Calculated properties

## RbAcPd2H6 (C2/c)
DFT-r2SCAN results
average Bader volume per Rb atom: 30.2 Å^3
average Bader volume per Ac atom: 25.9 Å^3
average Bader volume per Pd atom: 25.2 Å^3
average Bader volume per H atom: 10.6 Å^3

## diaboleite (Pb₂CuO₄H₄Cl₂)
r2SCAN+U+rVV10 results
average Bader volume per Pb atom: 23.6 Å^3
average Bader volume per Cu atom: 9.7 Å^3
average Bader volume per O atom: 15.0 Å^3
average Bader volume per H atom: 2.4 Å^3
average Bader volume per Cl atom: 29.6 Å^3

## Er2AlSi2 (Immm)
DFT-r2SCAN results
average Bader volume per Er atom: 16.6 Å^3
average Bader volume per Al atom: 14.3 Å^3
average Bader volume per Si atom: 25.4 Å^3

## In₃ScY₄ (No. 166)
DFT-r2SCAN results
average Bader volume per Y atom: 19.5 Å^3
average Bader volume per Sc atom: 20.0 Å^3
average Bader volume per In atom: 39.8 Å^3

## Al₂Pd₄YLa (No. 187)
DFT-r2SCAN results
average Bader volume per La atom: 22.2 Å^3
average Bader volume per Y atom: 15.1 Å^3
average Bader volume per Pd atom: 24.7 Å^3
average Bader volume per Al atom: 10.9 Å^3

## In₃Pt₂Sc₂Ge (No. 8)
DFT-r2SCAN results
average Bader volume per Sc atom: 12.4 Å^3
average Bader volume per Pt atom: 25.4 Å^3
average Bader volume per In atom: 21.3 Å^3
average Bader volume per Ge atom: 18.0 Å^3

## MnAg₂GeTe₄ (No. 121)
r2SCAN+rVV10 results
average Bader volume per Ag atom: 24.8 Å^3
average Bader volume per Mn atom: 17.9 Å^3
average Bader volume per Ge atom: 20.9 Å^3
average Bader volume per Te atom: 39.4 Å^3

## Al₂Cu₃Zr₃ (No. 193)
DFT-r2SCAN results
average Bader volume per Zr atom: 16.8 Å^3
average Bader volume per Cu atom: 19.4 Å^3
average Bader volume per Al atom: 12.5 Å^3

## Nb2(PO4)3 (Pbcn)
DFT-r2SCAN results
average Bader volume per Nb atom: 9.5 Å^3
average Bader volume per P atom: 2.8 Å^3
average Bader volume per O atom: 16.6 Å^3

## MgAgLaTe₃ (No. 11)
r2SCAN+rVV10 results
average Bader volume per Ag atom: 20.1 Å^3
average Bader volume per La atom: 23.4 Å^3
average Bader volume per Mg atom: 6.8 Å^3
average Bader volume per Te atom: 40.6 Å^3

## HfZrTiNi3PdAs4 (Pm)
DFT-r2SCAN results
average Bader volume per Hf atom: 13.6 Å^3
average Bader volume per Zr atom: 13.5 Å^3
average Bader volume per Ti atom: 10.4 Å^3
average Bader volume per Ni atom: 13.1 Å^3
average Bader volume per Pd atom: 16.9 Å^3
average Bader volume per As atom: 20.3 Å^3

## AlGa₂Y (No. 123)
DFT-r2SCAN results
average Bader volume per Y atom: 15.3 Å^3
average Bader volume per Ga atom: 21.4 Å^3
average Bader volume per Al atom: 18.1 Å^3

## Na₄SiS₄ (No. 114)
DFT-r2SCAN results
average Bader volume per Na atom: 10.1 Å^3
average Bader volume per Si atom: 5.9 Å^3
average Bader volume per S atom: 38.0 Å^3

## MnNa₂Br₂Cl₂ (No. 65)
r2SCAN+U+rVV10 results
average Bader volume per Na atom: 9.1 Å^3
average Bader volume per Mn atom: 12.0 Å^3
average Bader volume per Br atom: 38.6 Å^3
average Bader volume per Cl atom: 33.2 Å^3

## Ru₃Fe₃MgP₄ (No. 187)
DFT-r2SCAN results
average Bader volume per Mg atom: 5.6 Å^3
average Bader volume per Fe atom: 11.0 Å^3
average Bader volume per Ru atom: 14.0 Å^3
average Bader volume per P atom: 15.2 Å^3

## Cs3NaHg2Cl8 (P-3m1)
r2SCAN+rVV10 results
average Bader volume per Cs atom: 39.6 Å^3
average Bader volume per Na atom: 8.7 Å^3
average Bader volume per Hg atom: 24.9 Å^3
average Bader volume per Cl atom: 35.0 Å^3

## ZnEuSbF (No. 129)
DFT-r2SCAN results
average Bader volume per Eu atom: 19.8 Å^3
average Bader volume per Zn atom: 16.2 Å^3
average Bader volume per Sb atom: 35.4 Å^3
average Bader volume per F atom: 13.7 Å^3

## ordered Cs₀.₅Li₀.₅I (No. 36)
r2SCAN+rVV10 results
average Bader volume per Cs atom: 40.0 Å^3
average Bader volume per Li atom: 4.1 Å^3
average Bader volume per I atom: 56.8 Å^3

## AlZn₅Sr₂ (No. 63)
DFT-r2SCAN results
average Bader volume per Sr atom: 19.5 Å^3
average Bader volume per Zn atom: 21.9 Å^3
average Bader volume per Al atom: 26.9 Å^3

## AlPtNiSc (No. 216)
DFT-r2SCAN results
average Bader volume per Sc atom: 9.4 Å^3
average Bader volume per Ni atom: 15.8 Å^3
average Bader volume per Pt atom: 26.5 Å^3
average Bader volume per Al atom: 7.7 Å^3

## CuMg₄La₅ (No. 123)
DFT-r2SCAN results
average Bader volume per La atom: 31.0 Å^3
average Bader volume per Mg atom: 29.4 Å^3
average Bader volume per Cu atom: 27.5 Å^3

## Bi₃Au₂Sr₂ (No. 12)
r2SCAN+rVV10 results
average Bader volume per Sr atom: 20.1 Å^3
average Bader volume per Au atom: 30.1 Å^3
average Bader volume per Bi atom: 33.3 Å^3

## NaCdGe (Imm2)
DFT-r2SCAN results
average Bader volume per Na atom: 9.5 Å^3
average Bader volume per Cd atom: 28.0 Å^3
average Bader volume per Ge atom: 29.7 Å^3

## Au₂CaGe (No. 62)
DFT-r2SCAN results
average Bader volume per Ca atom: 13.2 Å^3
average Bader volume per Au atom: 24.4 Å^3
average Bader volume per Ge atom: 18.7 Å^3